Relaxed structures from a DFT study of C on P's site at the P core of the 30° Shockley partial in GaP (F-43m)

They can include metastable forms and reference structures, such as a clean host or a free molecule. Learned potentials proposed many of the starting structures, and made any amorphous part.

The defect in the dipole's cell (CGa288P287, charge +1), relaxed in r2SCAN:
576
Lattice="20.6184 -18.908 0.9328 19.5518 18.908 -0.8187 0 0 15.4207" pbc="T T T"
P 12.015 9.036 -0.342
Ga 27.646 9.885 -0.271
P 16.525 5.882 -0.172
Ga 25.441 6.704 -0.191
P 18.736 9.028 -0.157
P 25.431 9.058 -0.197
Ga 14.259 9.814 -0.225
Ga 20.964 9.814 -0.15
P 14.285 12.186 -0.206
P 21.069 2.744 -0.056
Ga 16.576 3.519 -0.105
Ga 23.279 3.542 -0.082
P 23.228 5.899 -0.137
Ga 18.754 6.667 -0.14
P 20.969 12.173 -0.121
Ga 16.53 12.965 -0.132
Ga 23.193 12.957 -0.146
P 16.593 15.332 -0.053
P 23.225 15.314 -0.077
Ga 18.843 16.13 -0.026
P 12.434 -0.53 0.142
P 18.968 -0.4 0.074
Ga 14.576 0.347 0.058
Ga 21.181 0.386 0.063
Ga 25.833 -2.756 0.244
Ga 12.181 -2.952 0.307
P 28.168 -6.681 0.394
C 10.323 -3.72 0.445
P 30.424 -3.466 0.393
Ga 30.407 -5.866 0.485
Ga 10.319 -5.708 0.453
P 8.125 -6.684 0.572
Ga 5.892 -2.817 0.686
Ga 32.698 -2.779 0.779
P 5.911 -0.433 0.821
Ga 3.771 0.413 0.923
P 32.963 -0.403 1.097
P 39.632 -0.407 1.056
Ga 37.434 0.405 1.109
P 4.065 2.764 1.15
Ga 6.342 3.522 1.218
P 6.388 5.889 1.32
Ga 33.22 3.653 1.393
Ga 30.981 0.645 1.506
P 33.209 5.986 1.457
Ga 8.641 6.646 1.502
P 9.228 -0.65 1.608
P 10.984 2.683 1.626
P 30.993 2.926 1.591
Ga 28.76 6.742 1.619
P 28.749 9.083 1.635
Ga 10.893 9.84 1.562
Ga 13.206 3.516 1.734
P 13.16 5.882 1.66
P 26.559 5.919 1.731
Ga 15.396 6.669 1.74
P 15.384 9.035 1.715
Ga 24.302 9.822 1.735
P 17.716 2.74 1.845
Ga 26.591 3.568 1.773
P 19.88 5.887 1.796
Ga 22.101 6.676 1.787
P 22.081 9.032 1.773
Ga 17.62 9.816 1.767
P 17.637 12.18 1.796
P 24.302 12.173 1.762
Ga 19.872 12.966 1.816
P 24.402 2.75 1.852
Ga 19.936 3.529 1.856
P 19.926 15.328 1.893
Ga 22.16 16.123 1.876
P 15.637 -0.408 2.035
P 22.337 -0.403 1.993
P 28.993 -0.385 1.98
Ga 11.3 0.352 1.98
Ga 17.845 0.384 1.996
Ga 24.547 0.395 1.967
P 18.016 -16.137 2.106
Ga 20.248 -15.341 2.08
P 20.231 -3.542 2.113
Ga 9.352 -3.018 2.066
Ga 15.72 -2.766 2.116
Ga 22.455 -2.761 2.12
P 20.301 -12.98 2.158
Ga 15.882 -12.159 2.208
Ga 22.536 -12.198 2.172
P 15.87 -9.812 2.238
P 22.554 -9.834 2.203
Ga 24.791 -9.057 2.249
Ga 18.093 -9.034 2.2
P 18.067 -6.679 2.187
P 24.784 -6.689 2.226
Ga 20.289 -5.9 2.174
P 13.512 -3.564 2.19
P 26.991 -3.533 2.213
Ga 11.404 -9.011 2.345
Ga 13.595 -5.91 2.27
Ga 27.022 -5.907 2.297
Ga 29.235 -2.753 2.269
P 29.278 -9.876 2.396
P 11.375 -6.664 2.351
P 31.53 -6.68 2.449
Ga 6.965 -5.947 2.491
P 7.063 -3.608 2.528
Ga 33.782 -5.929 2.644
Ga 7.242 0.352 2.62
P 33.829 -3.553 2.718
Ga 36.097 -2.78 2.81
P 2.733 -0.414 2.854
Ga 0.54 0.402 2.907
P 36.268 -0.406 3.008
Ga 34.097 0.459 3.067
P 7.507 2.685 3.131
P 34.25 2.808 3.306
Ga 32.101 6.752 3.407
Ga 9.781 3.43 3.477
Ga 29.847 3.659 3.547
P 9.775 5.824 3.461
P 29.877 5.986 3.538
P 12.015 9.034 3.516
Ga 12.012 6.649 3.563
Ga 14.256 9.818 3.63
Ga 27.632 9.85 3.574
P 14.347 2.734 3.705
P 27.696 2.787 3.717
P 16.526 5.885 3.683
P 23.225 5.894 3.714
Ga 18.757 6.671 3.715
Ga 25.436 6.695 3.664
P 18.741 9.032 3.697
P 25.417 9.046 3.655
Ga 20.97 9.82 3.703
P 14.277 12.193 3.652
P 20.985 12.182 3.732
Ga 16.522 12.967 3.723
Ga 23.214 12.971 3.702
P 21.069 2.742 3.793
Ga 16.58 3.523 3.753
Ga 23.276 3.539 3.771
P 16.575 15.335 3.803
P 23.289 15.334 3.762
Ga 18.822 16.128 3.828
P 18.998 -0.405 3.915
P 25.658 -0.406 3.928
Ga 14.462 0.38 3.935
Ga 21.202 0.386 3.902
Ga 27.833 0.447 3.88
P 21.337 -16.14 4.002
Ga 23.582 -15.347 4.016
P 16.874 -3.547 4.043
Ga 19.091 -2.763 4.024
P 12.227 -0.432 4.035
Ga 16.933 -15.325 4.051
P 16.966 -12.968 4.124
P 23.643 -12.986 4.103
Ga 19.195 -12.185 4.094
P 19.202 -9.826 4.125
Ga 21.432 -9.046 4.127
P 21.414 -6.685 4.111
Ga 16.946 -5.902 4.115
Ga 23.645 -5.91 4.139
P 23.594 -3.546 4.07
Ga 12.432 -2.794 4.134
Ga 25.825 -2.767 4.109
Ga 25.889 -12.213 4.169
P 12.533 -9.817 4.243
P 25.915 -9.843 4.19
Ga 14.756 -9.041 4.178
P 14.735 -6.695 4.173
Ga 28.158 -9.066 4.298
P 28.165 -6.683 4.253
Ga 10.274 -5.889 4.301
Ga 30.407 -5.878 4.348
P 10.214 -3.515 4.258
P 30.424 -3.479 4.27
P 8.068 -6.713 4.415
Ga 5.99 -2.805 4.496
Ga 32.697 -2.771 4.646
P 6.194 -0.432 4.624
Ga 3.952 0.386 4.74
P 39.56 -0.408 4.911
P 32.939 -0.393 4.97
Ga 37.364 0.41 4.971
P 4.096 2.751 4.994
Ga 6.358 3.515 5.052
P 6.397 5.886 5.162
Ga 33.209 3.652 5.273
P 33.202 5.987 5.325
Ga 8.646 6.647 5.35
Ga 10.895 9.841 5.419
Ga 30.96 0.647 5.455
P 10.945 2.664 5.505
P 30.981 2.929 5.473
P 13.15 5.869 5.521
Ga 28.751 6.74 5.485
P 28.745 9.078 5.485
Ga 13.192 3.497 5.6
P 19.883 5.887 5.65
P 26.55 5.918 5.587
Ga 15.391 6.663 5.595
Ga 22.103 6.673 5.642
P 15.383 9.031 5.567
P 22.078 9.029 5.628
Ga 17.621 9.815 5.62
Ga 24.298 9.813 5.592
P 17.641 12.18 5.645
P 24.294 12.165 5.622
P 17.726 2.744 5.697
P 24.387 2.747 5.708
Ga 19.944 3.53 5.71
Ga 26.575 3.569 5.651
Ga 19.876 12.967 5.664
P 19.937 15.331 5.731
Ga 22.175 16.131 5.706
P 15.669 -0.409 5.834
P 22.306 -0.408 5.85
Ga 17.87 0.388 5.819
Ga 24.504 0.391 5.831
Ga 20.235 -15.339 5.937
P 28.967 -0.393 5.852
P 17.999 -16.135 5.967
P 20.293 -12.979 6.015
Ga 22.528 -12.194 6.029
P 18.063 -6.681 6.046
Ga 20.286 -5.903 6.033
P 13.573 -3.569 6.047
P 20.221 -3.545 5.968
Ga 15.773 -2.767 5.973
Ga 22.443 -2.766 5.976
Ga 11.181 0.351 6.039
Ga 15.877 -12.164 6.071
P 15.867 -9.816 6.1
P 22.549 -9.832 6.059
Ga 24.787 -9.058 6.107
Ga 18.09 -9.036 6.058
P 24.78 -6.69 6.083
Ga 13.616 -5.923 6.102
P 26.981 -3.537 6.076
Ga 29.226 -2.759 6.144
P 29.281 -9.876 6.25
Ga 11.419 -9.065 6.187
P 11.406 -6.725 6.185
Ga 27.017 -5.91 6.157
P 31.53 -6.68 6.311
Ga 9.173 -2.898 6.335
Ga 6.961 -5.973 6.368
P 6.962 -3.629 6.443
Ga 33.778 -5.915 6.506
P 33.819 -3.538 6.591
P 2.76 -0.404 6.637
Ga 36.089 -2.772 6.672
Ga 0.557 0.402 6.705
Ga 7.093 0.397 6.675
P 36.232 -0.399 6.882
Ga 34.039 0.45 7.007
P 7.467 2.728 7.009
P 9.163 -0.609 7.056
P 34.234 2.806 7.183
Ga 9.761 3.452 7.349
P 9.768 5.838 7.319
Ga 32.089 6.753 7.282
Ga 29.845 3.652 7.446
P 29.866 5.986 7.397
Ga 12.01 6.655 7.42
P 12.016 9.037 7.371
Ga 27.623 9.832 7.431
P 16.533 5.893 7.537
Ga 25.431 6.686 7.526
P 25.411 9.036 7.512
Ga 14.26 9.819 7.482
P 14.286 12.192 7.501
P 14.373 2.736 7.559
P 27.687 2.781 7.571
Ga 16.594 3.535 7.605
Ga 23.274 3.534 7.635
P 23.22 5.889 7.572
Ga 18.762 6.674 7.57
P 18.74 9.033 7.552
Ga 20.967 9.816 7.56
P 20.973 12.176 7.587
Ga 16.531 12.969 7.573
Ga 23.198 12.958 7.562
P 16.597 15.334 7.648
P 23.223 15.317 7.629
Ga 27.793 0.435 7.737
P 21.065 2.741 7.653
Ga 18.848 16.131 7.677
P 21.343 -16.142 7.845
P 18.967 -0.402 7.78
P 25.618 -0.406 7.768
Ga 14.626 0.389 7.769
Ga 21.178 0.383 7.766
Ga 16.915 -15.329 7.915
Ga 23.589 -15.35 7.857
P 23.646 -12.988 7.949
P 23.581 -3.551 7.925
P 16.882 -3.543 7.918
Ga 19.096 -2.759 7.889
P 12.472 -0.447 7.854
P 16.961 -12.973 7.985
Ga 19.189 -12.188 7.953
Ga 25.893 -12.222 8.017
P 19.199 -9.829 7.982
P 25.916 -9.849 8.043
Ga 14.749 -9.038 8.039
Ga 21.428 -9.049 7.984
P 14.724 -6.686 8.033
P 21.411 -6.689 7.967
Ga 16.941 -5.9 7.974
Ga 23.64 -5.913 7.995
Ga 12.493 -2.815 7.992
Ga 25.807 -2.763 7.966
P 12.525 -9.81 8.12
P 28.165 -6.684 8.11
P 30.426 -3.471 8.132
Ga 28.158 -9.068 8.153
Ga 10.32 -6.053 8.158
Ga 30.405 -5.866 8.206
P 10.343 -3.74 8.16
P 8.074 -6.739 8.276
Ga 5.881 -2.796 8.389
Ga 32.696 -2.708 8.522
P 5.912 -0.418 8.524
Ga 3.765 0.417 8.626
P 39.627 -0.405 8.747
Ga 37.425 0.403 8.799
P 32.846 -0.348 8.893
P 4.064 2.766 8.858
Ga 6.337 3.531 8.927
P 6.387 5.896 9.029
Ga 33.161 3.635 9.149
P 33.197 5.977 9.189
Ga 8.642 6.648 9.213
P 9.217 -0.615 9.323
P 10.986 2.687 9.338
P 30.951 2.9 9.333
Ga 28.746 6.757 9.338
P 28.742 9.091 9.346
Ga 10.895 9.843 9.275
Ga 13.212 3.52 9.448
P 13.162 5.885 9.372
P 26.553 5.913 9.446
Ga 15.399 6.672 9.45
P 15.387 9.037 9.423
Ga 26.592 3.558 9.519
P 19.883 5.888 9.507
Ga 22.103 6.674 9.501
P 22.08 9.031 9.485
Ga 17.623 9.818 9.476
Ga 24.3 9.818 9.45
P 17.64 12.182 9.503
P 24.299 12.171 9.474
Ga 19.874 12.968 9.525
P 28.88 -0.394 9.646
P 17.722 2.744 9.558
P 24.395 2.748 9.569
Ga 19.942 3.529 9.571
P 19.933 15.33 9.6
Ga 22.17 16.125 9.592
P 22.308 -0.408 9.706
Ga 11.307 0.361 9.712
Ga 17.859 0.388 9.711
Ga 24.507 0.391 9.689
P 18.011 -16.14 9.815
Ga 20.242 -15.343 9.787
P 20.22 -3.546 9.831
Ga 22.442 -2.766 9.836
P 15.651 -0.403 9.751
P 20.298 -12.983 9.868
Ga 15.867 -12.166 9.928
Ga 22.533 -12.201 9.882
P 22.549 -9.839 9.913
Ga 18.088 -9.038 9.913
P 18.064 -6.682 9.901
P 24.775 -6.697 9.937
Ga 20.285 -5.904 9.888
P 13.57 -3.56 9.94
P 26.965 -3.546 9.927
Ga 15.771 -2.762 9.851
Ga 30.932 0.639 9.945
P 15.866 -9.817 9.955
Ga 24.786 -9.063 9.96
Ga 13.612 -5.916 9.974
Ga 27.009 -5.912 10.01
Ga 9.206 -2.9 10.045
Ga 29.192 -2.725 9.975
P 29.28 -9.875 10.107
Ga 11.418 -9.055 10.083
P 11.403 -6.715 10.108
P 31.535 -6.679 10.162
Ga 6.967 -5.963 10.224
P 6.985 -3.613 10.268
Ga 7.22 0.378 10.337
Ga 33.786 -5.92 10.352
P 33.844 -3.551 10.425
Ga 36.113 -2.779 10.517
P 2.736 -0.412 10.559
Ga 0.541 0.402 10.605
P 36.333 -0.416 10.711
Ga 34.149 0.381 10.787
P 7.502 2.7 10.842
P 34.252 2.766 11.017
Ga 32.092 6.763 11.138
Ga 9.784 3.43 11.194
P 9.775 5.824 11.172
P 12.016 9.033 11.226
Ga 29.878 3.719 11.27
P 29.858 6.036 11.256
Ga 12.012 6.649 11.276
Ga 14.258 9.816 11.339
Ga 27.63 9.857 11.293
P 14.347 2.733 11.418
P 27.727 2.767 11.428
P 16.526 5.885 11.394
P 23.226 5.894 11.429
Ga 18.757 6.671 11.427
Ga 25.438 6.696 11.379
P 18.741 9.033 11.408
P 25.417 9.048 11.369
Ga 20.971 9.821 11.416
P 14.283 12.187 11.356
P 20.984 12.183 11.443
Ga 16.526 12.964 11.433
Ga 23.214 12.972 11.421
P 21.07 2.743 11.51
Ga 16.581 3.523 11.465
Ga 23.278 3.537 11.49
P 16.586 15.328 11.511
P 23.288 15.335 11.493
Ga 18.83 16.126 11.539
P 18.999 -0.404 11.637
P 25.608 -0.406 11.643
Ga 14.462 0.379 11.649
Ga 21.202 0.386 11.627
Ga 27.795 0.388 11.585
P 21.338 -16.14 11.707
Ga 23.581 -15.347 11.726
Ga 16.913 -15.335 11.76
P 16.966 -12.975 11.835
P 23.644 -12.985 11.813
Ga 19.191 -12.189 11.804
P 19.2 -9.829 11.836
Ga 21.429 -9.049 11.838
P 21.409 -6.689 11.823
Ga 16.947 -5.9 11.83
P 23.583 -3.553 11.783
P 16.876 -3.545 11.789
Ga 19.093 -2.762 11.752
Ga 25.807 -2.761 11.82
P 12.225 -0.432 11.756
Ga 25.889 -12.211 11.881
P 25.917 -9.841 11.901
Ga 14.756 -9.034 11.894
P 14.736 -6.688 11.888
Ga 23.639 -5.914 11.85
Ga 12.431 -2.794 11.865
P 12.536 -9.807 11.992
Ga 28.16 -9.059 12.008
P 28.171 -6.676 11.96
Ga 10.274 -5.883 12.033
P 30.441 -3.451 11.961
P 8.067 -6.708 12.143
Ga 30.41 -5.848 12.05
P 10.216 -3.508 12.089
Ga 5.988 -2.802 12.266
P 6.189 -0.43 12.34
Ga 32.735 -2.743 12.354
Ga 31.013 0.634 12.444
Ga 3.945 0.387 12.455
P 39.593 -0.412 12.621
P 33.066 -0.411 12.729
Ga 37.408 0.405 12.672
P 4.093 2.752 12.706
Ga 6.357 3.514 12.773
P 6.397 5.885 12.875
Ga 33.194 3.639 12.963
P 33.212 5.978 13.033
P 31.001 2.882 13.135
Ga 8.646 6.648 13.062
Ga 10.894 9.845 13.126
P 10.941 2.654 13.217
P 13.149 5.863 13.232
Ga 28.749 6.768 13.201
P 28.744 9.103 13.209
Ga 13.185 3.49 13.313
Ga 26.598 3.563 13.335
P 26.557 5.92 13.3
Ga 15.388 6.659 13.306
P 15.381 9.028 13.279
P 22.079 9.03 13.341
Ga 17.619 9.812 13.332
Ga 24.3 9.817 13.308
P 24.293 12.166 13.336
P 17.721 2.741 13.41
P 24.402 2.751 13.424
Ga 19.94 3.529 13.424
P 19.882 5.887 13.362
Ga 22.103 6.674 13.354
P 17.639 12.177 13.359
Ga 19.874 12.966 13.377
P 19.932 15.33 13.448
Ga 22.168 16.129 13.43
P 15.66 -0.413 13.55
P 29.083 -0.339 13.483
Ga 17.861 0.384 13.536
Ga 20.239 -15.338 13.645
P 22.315 -0.405 13.579
Ga 24.516 0.394 13.558
P 18.009 -16.137 13.668
P 20.298 -12.979 13.723
Ga 22.531 -12.192 13.739
Ga 20.286 -5.902 13.746
P 20.227 -3.544 13.689
Ga 15.722 -2.771 13.709
Ga 22.448 -2.763 13.692
Ga 15.878 -12.16 13.777
P 15.871 -9.811 13.812
P 22.553 -9.83 13.768
Ga 24.791 -9.054 13.817
Ga 18.092 -9.034 13.769
P 18.064 -6.679 13.761
P 24.786 -6.686 13.792
Ga 13.599 -5.904 13.807
P 13.511 -3.558 13.81
P 26.995 -3.525 13.772
Ga 29.228 -2.689 13.805
Ga 11.165 0.338 13.772
Ga 11.405 -9.005 13.922
P 11.383 -6.661 13.945
Ga 27.023 -5.897 13.859
P 29.281 -9.875 13.959
P 31.532 -6.676 14.012
Ga 6.957 -5.964 14.107
Ga 33.787 -5.932 14.211
P 7.016 -3.627 14.183
P 33.843 -3.563 14.287
Ga 9.3 -3.012 14.309
Ga 36.107 -2.778 14.382
P 2.762 -0.405 14.357
Ga 0.561 0.402 14.427
Ga 7.103 0.372 14.395
P 36.316 -0.411 14.598
Ga 34.146 0.441 14.639
P 7.469 2.713 14.721
P 9.165 -0.643 14.776
P 34.261 2.797 14.864
P 9.766 5.835 15.029
Ga 32.095 6.768 14.971
Ga 9.76 3.448 15.059
Ga 29.88 3.644 15.059
P 29.88 5.983 15.097
Ga 12.008 6.653 15.129
P 14.354 2.708 15.27
P 27.719 2.788 15.273
Ga 27.891 0.442 15.369
P 25.695 -0.396 15.482
P 21.344 -16.14 15.557
Ga 23.59 -15.35 15.571
Ga 16.932 -15.326 15.616
P 16.873 -3.542 15.629
P 23.602 -3.542 15.636
Ga 19.088 -2.757 15.6
P 16.972 -12.97 15.689
P 23.647 -12.988 15.66
Ga 19.197 -12.185 15.66
Ga 25.895 -12.222 15.73
P 19.206 -9.826 15.691
Ga 14.749 -9.023 15.745
Ga 21.435 -9.045 15.694
P 14.714 -6.675 15.742
P 21.419 -6.684 15.678
Ga 16.931 -5.899 15.685
Ga 23.65 -5.906 15.703
P 12.526 -9.795 15.827
P 25.918 -9.848 15.754
Ga 28.16 -9.066 15.861
